| Compound | Symmetry | Case | Functional | κ_L in the highest-conductivity direction (BTE, PBEsol, 300 K) [W/m·K] | PBEsol-BTE mean phonon thermal conductivity at 300 K neglecting phonon-isotope scattering [W/m·K] | Relative contribution of four-phonon processes to the scattering of heat-carrying modes at 300 K, from the Boltzmann transport equation with the PBEsol functional [%] | Λ_50 (PBEsol phonon BTE, 300 K) [nm] | PBEsol lattice thermal conductivity κ_a at T = 300 K from the Peierls–Boltzmann equation [W/m·K] | Lattice thermal conductivity along the b axis at 300 K from the Boltzmann transport equation with PBEsol [W/m·K] |
|---|---|---|---|---|---|---|---|---|---|
| ordered Cd0.8Zn0.2Te | R3m, #160 | temperature: 300 | PBEsol | 3.95 | 3.92 | 29.1 | 107.5 | 3.95 | 3.95 |
| Bi2Ca3Ge3O12 | Ia-3d, #230 | temperature: 300 | PBEsol | 1.45 | 1.51 | 7.7 | 7.1 | 1.45 | 1.45 |
| spinel Rh2CdO4 | - | temperature: 300 | PBEsol | 22.04 | 22.34 | 4.3 | 96.4 | 22.04 | 22.04 |
| CdAg2SiTe4 | I-42m, #121 | temperature: 300 | PBEsol | 1.27 | 1.23 | 26.5 | 42.8 | 1.27 | 1.27 |